Simulation summary

According to r2SCAN, Sc₂TiN₃ (I4/mmm) has a field gradient Vzz (Sc) of 1.12 ×10²¹ V/m², a field gradient's asymmetry (Sc) of 0.00, a quadrupole coupling size (Sc) of 5.96 MHz, a highest NQR line (Sc) of 1.28 MHz, a field gradient Vzz (Ti) of -3.73 ×10²¹ V/m² and a field gradient's asymmetry (Ti) of 0.00. At the r²SCAN+U+rVV10 level, Cr(SO₄)₂Br (C2/m) shows a field gradient Vzz (Cr) of -2.02 ×10²¹ V/m², a field gradient's asymmetry (Cr) of 0.67, a quadrupole coupling size (Cr) of 7.33 MHz, a highest NQR line (Cr) of 3.92 MHz, a field gradient Vzz (S) of -3.26 ×10²¹ V/m² and a field gradient's asymmetry (S) of 0.18. According to r²SCAN+U, PbNiMo2O8 (P-3m1) has a field gradient Vzz (Mo) of 6.34 ×10²¹ V/m², a field gradient's asymmetry (Mo) of 0.00, a quadrupole coupling size (Mo) of 3.38 MHz and a highest NQR line (Mo) of 1.01 MHz. At the r²SCAN+rVV10 level, BaTeSe₂ (P2/m) shows a field gradient Vzz (Ba) of -4.06 ×10²¹ V/m², a field gradient's asymmetry (Ba) of 0.11, a quadrupole coupling size (Ba) of 23.2 MHz, a highest NQR line (Ba) of 11.6 MHz, a field gradient Vzz (Te) of -117 ×10²¹ V/m² and a field gradient's asymmetry (Te) of 0.01. According to r2SCAN, MnCu₅Zn₈ (C2) has a field gradient Vzz (Mn) of 6.61 ×10²¹ V/m², a field gradient's asymmetry (Mn) of 0.21, a quadrupole coupling size (Mn) of 52.7 MHz and a highest NQR line (Mn) of 15.7 MHz. According to r2SCAN, Y₁₁Ni₄Al₉ (Cmmm) has a field gradient Vzz (Ni) of 7.36 ×10²¹ V/m², a field gradient's asymmetry (Ni) of 0.61, a quadrupole coupling size (Ni) of 28.8 MHz and a highest NQR line (Ni) of 15.3 MHz. At the r2SCAN level, CuAgAu₁₄ (Amm2) shows a field gradient Vzz (Cu) of 0.98 ×10²¹ V/m², a field gradient's asymmetry (Cu) of 0.39, a quadrupole coupling size (Cu) of 5.24 MHz, a highest NQR line (Cu) of 2.69 MHz, a field gradient Vzz (Ag) of 2.65 ×10²¹ V/m² and a field gradient's asymmetry (Ag) of 0.30. At the r²SCAN+rVV10 level, K₂NaSnAs₂ (Ibam) shows a field gradient Vzz (K) of -0.68 ×10²¹ V/m², a field gradient's asymmetry (K) of 0.73, a quadrupole coupling size (K) of 0.989 MHz, a highest NQR line (K) of 0.537 MHz, a field gradient Vzz (Na) of 0.46 ×10²¹ V/m² and a field gradient's asymmetry (Na) of 0.06. At the r²SCAN+rVV10 level, NaPbYO3 (P21/m) shows a field gradient Vzz (Na) of 2.21 ×10²¹ V/m², a field gradient's asymmetry (Na) of 0.15, a quadrupole coupling size (Na) of 5.55 MHz, a highest NQR line (Na) of 2.79 MHz, a field gradient Vzz (Pb) of -29.4 ×10²¹ V/m² and a field gradient's asymmetry (Pb) of 0.21. At the r²SCAN+rVV10 level, SrMnC (P4/nmm) shows a field gradient Vzz (Sr) of -9.71 ×10²¹ V/m², a field gradient's asymmetry (Sr) of 0.00, a quadrupole coupling size (Sr) of 71.6 MHz, a highest NQR line (Sr) of 11.9 MHz, a field gradient Vzz (Mn) of 5.47 ×10²¹ V/m² and a field gradient's asymmetry (Mn) of 0.00. According to r2SCAN, Ti₆O (P3̄1m) has a field gradient Vzz (Ti) of -2.06 ×10²¹ V/m², a field gradient's asymmetry (Ti) of 0.57, a quadrupole coupling size (Ti) of 12.3 MHz, a highest NQR line (Ti) of 2.55 MHz, a field gradient Vzz (O) of -0.31 ×10²¹ V/m² and a field gradient's asymmetry (O) of 0.00. According to r²SCAN+rVV10, AsSeI (P2₁/c) has a field gradient Vzz (I) of 60.6 ×10²¹ V/m², a field gradient's asymmetry (I) of 0.13, a quadrupole coupling size (I) of 1008 MHz and a highest NQR line (I) of 301 MHz. According to r²SCAN+rVV10, C₁₂H₆Br₂Cu₂FeN₈ (C2/c) has a field gradient Vzz (Cu) of -6.49 ×10²¹ V/m², a field gradient's asymmetry (Cu) of 0.61, a quadrupole coupling size (Cu) of 34.5 MHz, a highest NQR line (Cu) of 18.3 MHz, a field gradient Vzz (Fe) of -3.19 ×10²¹ V/m² and a field gradient's asymmetry (Fe) of 0.74. At the r2SCAN level, Ba₂Ca₂OSe₂F₂ (I4/mmm) shows a field gradient Vzz (Ba) of 5.91 ×10²¹ V/m², a field gradient's asymmetry (Ba) of 0.00, a quadrupole coupling size (Ba) of 33.7 MHz, a highest NQR line (Ba) of 16.9 MHz, a field gradient Vzz (Ca) of -7.34 ×10²¹ V/m² and a field gradient's asymmetry (Ca) of 0.02. At the r2SCAN level, CaBi₃Ru₄O₁₄ (C2) shows a field gradient Vzz (Ca) of -7.01 ×10²¹ V/m², a field gradient's asymmetry (Ca) of 0.17, a quadrupole coupling size (Ca) of 6.92 MHz and a highest NQR line (Ca) of 1.48 MHz. At the r2SCAN level, YAuOTe (Cmme) shows a field gradient Vzz (Y) of 8.73 ×10²¹ V/m², a field gradient's asymmetry (Y) of 0.23, a field gradient Vzz (O) of -0.38 ×10²¹ V/m², a field gradient's asymmetry (O) of 0.61, a quadrupole coupling size (O) of 0.234 MHz and a highest NQR line (O) of 0.066 MHz. According to r²SCAN+rVV10, Rb3PbGe2Cl9 (P-3m1) has a field gradient Vzz (Pb) of -2.81 ×10²¹ V/m², a field gradient's asymmetry (Pb) of 0.00, a field gradient Vzz (Ge) of -0.054 ×10²¹ V/m², a field gradient's asymmetry (Ge) of 0.00, a quadrupole coupling size (Ge) of 0.256 MHz and a highest NQR line (Ge) of 0.043 MHz. According to r2SCAN, Ca₂MgSn₂ (P4/mbm) has a field gradient Vzz (Ca) of 1.56 ×10²¹ V/m², a field gradient's asymmetry (Ca) of 0.03, a quadrupole coupling size (Ca) of 1.54 MHz, a highest NQR line (Ca) of 0.330 MHz, a field gradient Vzz (Mg) of 1.52 ×10²¹ V/m² and a field gradient's asymmetry (Mg) of 0.00. According to r2SCAN, RaSrBiCmO6 (P-1) has a field gradient Vzz (Ra) of 7.82 ×10²¹ V/m², a field gradient's asymmetry (Ra) of 0.52, a field gradient Vzz (Sr) of -7.76 ×10²¹ V/m², a field gradient's asymmetry (Sr) of 0.38, a quadrupole coupling size (Sr) of 57.3 MHz and a highest NQR line (Sr) of 9.43 MHz. At the r2SCAN level, Zr₄SnC₂P (P6̄m2) shows a field gradient Vzz (Sn) of -33.1 ×10²¹ V/m², a field gradient's asymmetry (Sn) of 0.00, a field gradient Vzz (C) of 0.18 ×10²¹ V/m², a field gradient's asymmetry (C) of 0.00, a field gradient Vzz (P) of -0.60 ×10²¹ V/m² and a field gradient's asymmetry (P) of 0.00. At the r2SCAN level, CaPtCd (Pnma) shows a field gradient Vzz (Ca) of 1.50 ×10²¹ V/m², a field gradient's asymmetry (Ca) of 0.03, a quadrupole coupling size (Ca) of 1.48 MHz, a highest NQR line (Ca) of 0.318 MHz, a field gradient Vzz (Cd) of -4.85 ×10²¹ V/m² and a field gradient's asymmetry (Cd) of 0.25. At the r2SCAN level, TiAuZn₆ (P4/mmm) shows a field gradient Vzz (Ti) of 0.85 ×10²¹ V/m², a field gradient's asymmetry (Ti) of 0.00, a quadrupole coupling size (Ti) of 5.05 MHz and a highest NQR line (Ti) of 1.08 MHz. According to r2SCAN, Cu₂AgZn₆ (C2/m) has a field gradient Vzz (Cu) of -0.75 ×10²¹ V/m², a field gradient's asymmetry (Cu) of 0.83, a quadrupole coupling size (Cu) of 3.99 MHz, a highest NQR line (Cu) of 2.21 MHz, a field gradient Vzz (Ag) of -2.28 ×10²¹ V/m² and a field gradient's asymmetry (Ag) of 0.72. According to r2SCAN, ScZr₂Sn (P4/mmm) has a field gradient Vzz (Sc) of -3.26 ×10²¹ V/m², a field gradient's asymmetry (Sc) of 0.00, a quadrupole coupling size (Sc) of 17.3 MHz, a highest NQR line (Sc) of 3.71 MHz, a field gradient Vzz (Zr) of -4.62 ×10²¹ V/m² and a field gradient's asymmetry (Zr) of 0.50.